Calculated properties

At the RPBE//r2SCAN+rVV10 level, the reaction Ga-O-H* + LaCp3 → Ga-O-La(C5H5)2* + CpH (next cycle's ligand exchange; following O-H* + GaMe3 → O-GaMe2* + CH4 and then O-GaMe2* + H2O → O-GaMe(OH)* + CH4 and then O-GaMe(OH)* + H2O → O-Ga(OH)2* + CH4; the grafted Ga is bonded to one O and one OH of the surface) on α-cristobalite SiO<sub>2</sub>(101) surface with 4.9 single silanol groups/nm² (1.63 nm² cell) (remark: r2SCAN+rVV10 missed its lab check on barriers; the reference surface relaxed to a lower form; the starting fragment isn't quite the equation's) shows an intrinsic activation energy (adsorbed state to transition state) of 0.67 eV, a transition-state energy relative to the separated reactants of 0.58 eV, a reverse activation barrier E<sub>a</sub>,r with respect to the adsorbed products of 0.73 eV and an overall kinetic barrier (largest E<sub>later</sub> − E<sub>earlier</sub> over all pairs of states, counting desorption) of 0.67 eV.
At the HSE06-D3(BJ)//r2SCAN+rVV10 with a ωB97M-V cluster correction level, the reaction Ta-N-H* + AlCl3 → Ta-N-AlCl2* + HCl (next cycle's ligand exchange; following N-H* + TaCl5 → N-TaCl4* + HCl and then N-TaCl4* + NH3 → N-TaCl3(NH2)* + HCl and then N-TaCl3(NH2)* + NH3 → N-TaCl2(NH2)2* + HCl and then N-TaCl2(NH2)2* + NH3 → N-TaCl(NH2)3* + HCl and then N-TaCl(NH2)3* + NH3 → N-Ta(NH2)4* + HCl; the grafted Ta is bonded to one NH of the surface) on (0001)-oriented beta-Si<sub>3</sub>N<sub>4</sub> with surface concentrations of 6.0 NH<sub>2</sub>/nm2 and 6.0 NH/nm2 (1.50 nm² cell) (remark: r2SCAN+rVV10 missed its lab check on barriers; a higher saddle may lie on the way; a lower path may exist) shows a ΔE‡ from an intermediate of 1.54 eV, a transition-state energy relative to the separated reactants of -1.42 eV and a reverse activation barrier E<sub>a</sub>,r with respect to the adsorbed products of 1.17 eV.
At the RPBE//r2SCAN+rVV10 level, the reaction H2 → H* + H* (dissociative adsorption) on bare Ge(100) with asymmetric dimers in a p(2×2) arrangement (1.28 nm² cell) (remark: r2SCAN+rVV10 missed its lab check on barriers) shows a ΔE‡ (from the adsorbed state) of 0.79 eV, a transition-state energy relative to the separated reactants of 0.83 eV, a reverse barrier of 1.33 eV and an overall activation energy, largest rise from any state to a later one of 0.83 eV.
According to r2SCAN+rVV10, the etch step (*Si)2GeCl2 → the surface without it + GeCl2(g) (GeCl2 leaving; once the site has reacted with 1 HCl) on Cl/Si<sub>0.5</sub>Ge<sub>0.5</sub>(100)-(2×1) at a coverage of one Cl on each dimer atom (at the Ge that starts bonded to Cl at 2.17, Cl at 2.19, Si at 2.41 and Si at 2.43 Å, whose 2.43 Å bond breaks, whose 2.41 Å bond breaks, 1.22 nm² cell) (remark: this method missed its lab check on barriers; includes the strain of a crowded layer; one random arrangement of the alloy) has an activation barrier of 1.62 eV, a reverse barrier height (from an intermediate state) of 1.00 eV and an overall barrier height (greatest energy of any state above any preceding one, desorption steps included) of 2.13 eV.
According to r2SCAN+rVV10, the etch step ClF3(g) → ClF2 (on 1 Si) + F (on 1 Si) (ClF3 breaking its Cl-F bond) on bare Si(111), with adatoms and rest atoms (2×2) (1.54 nm² cell) (remark: not checked against measurements; no saddle was found) has an activation energy from the initial state of 0.00 eV.
According to r2SCAN+rVV10, the reaction AlCl3 → AlCl2* + Cl* (dissociative adsorption) on bare Pt(111) (1.07 nm² cell) (remark: this method missed its lab check on barriers; its electronic state is in doubt) has a ΔE‡ (from the adsorbed state) of 0.36 eV, a transition-state energy relative to the separated reactants of -1.76 eV and a reverse barrier of 0.17 eV.
At the r2SCAN+rVV10 level, the reaction AlCl3 → AlCl2* + Cl* (dissociative adsorption) on bare HfO<sub>2</sub>(-111) (monoclinic) (1.31 nm² cell) (remark: this method missed its lab check on barriers; a higher saddle may lie on the way; the saddle covers only a later part of the step) shows an intrinsic activation energy (adsorbed state to transition state) of 0.45 eV and a transition-state energy relative to the separated reactants of -3.19 eV.
According to HSE06-D3(BJ)//r2SCAN+rVV10, the reaction H2O(g) + Cl* → OH* + HCl(g) (exchange with a surface group; the molecule's H atom bonds to the surface group's Cl atom, and the rest of the molecule stays on the surface) at a surface Ga atom on otherwise uncovered (10-10) surface of GaN (a neighbouring N bears H, 1.32 nm² cell) (remark: not checked against measurements; no saddle was found) has a ΔE‡ (from the adsorbed state) of 2.87 eV.
According to rev-vdW-DF2//r2SCAN+rVV10, the reaction OH* + H2S → SH* + H2O (surface group's replacement) on wurtzite ZnO(0001) with a bridging hydroxyl coverage of 5.6 OH/nm² (1.08 nm² cell) (remark: not checked against measurements; a barrierless path may exist; a higher saddle may lie on the way; the polar slab has an unscreened field; the product isn't quite the equation's; the saddle covers only a later part of the step) has an activation energy from the start of the reaction path of 0.35 eV and a transition-state energy relative to the separated reactants of -1.28 eV.